Calculated properties

Q: What does r2SCAN give for CsK3Ag2As2 in Pm?
A: The r2SCAN band gap without spin-orbit coupling is 1.35 eV.

Q: What does r2SCAN give for monoclinic C4H4BrCsN2O3 in P21/c, monoclinic?
A: The r2SCAN band gap without spin-orbit coupling is 3.52 eV.

Q: What does r2SCAN give for YAg5Te4 in Immm?
A: The r2SCAN band gap without spin-orbit coupling is 0.35 eV.

Task: estimate the r2SCAN result for CsLiHg2Br6 in R-3.
Answer: r2SCAN band gap without spin-orbit coupling 2.57 eV

Task: estimate the r2SCAN result for monoclinic Au1 Bi1 Sr1 Te3 in P21/m, monoclinic.
Answer: r2SCAN band gap without spin-orbit coupling 0.78 eV

Q: What does r2SCAN give for monoclinic RbCrUO6(OH)·H2O in P21/c, monoclinic?
A: The r2SCAN band gap without spin-orbit coupling is 2.47 eV.

Q: What does r2SCAN give for monoclinic C5H8BF3N2 in P21/m, monoclinic?
A: The r2SCAN band gap without spin-orbit coupling is 4.30 eV.

Task: estimate the r2SCAN result for monoclinic Br2 Cl2 K6 O1 in C2/m, monoclinic.
Answer: r2SCAN band gap without spin-orbit coupling 2.01 eV

Q: What does r2SCAN give for LaAl3O6 in C2/c?
A: The r2SCAN band gap without spin-orbit coupling is 4.67 eV.

Task: estimate the r2SCAN result for triclinic Ag1 O8 Sc1 W2 in P1, triclinic.
Answer: r2SCAN band gap without spin-orbit coupling 2.27 eV

Q: What does r2SCAN give for C14H28N2O6 in P-1?
A: The r2SCAN band gap without spin-orbit coupling is 5.53 eV.

Task: estimate the r2SCAN result for tetragonal Ba1 Hf2 O7 Zn2 in I4/mmm, tetragonal.
Answer: r2SCAN band gap without spin-orbit coupling 3.56 eV

Task: estimate the r2SCAN result for BaGeO3 in P-1.
Answer: r2SCAN band gap without spin-orbit coupling 4.08 eV

Task: estimate the r2SCAN result for tetragonal Ba1 In2 Ir4 Sn4 in I-42m, tetragonal.
Answer: r2SCAN band gap without spin-orbit coupling 0.24 eV

Q: What does r2SCAN give for triclinic C18H20Cu2I2N2O4S2 in P-1, triclinic?
A: The r2SCAN band gap without spin-orbit coupling is 0.28 eV.

Q: What does r2SCAN give for orthorhombic Ac1 Ca2 Cu1 S4 in Cmcm, orthorhombic?
A: The r2SCAN band gap without spin-orbit coupling is 1.54 eV.